r2SCAN meta-GGA gives GaInBaF6 [P3m1] an energy above hull of 43 meV/atom, a cohesive energy of 4.51 eV/atom and a density of 5.39 g/cm³.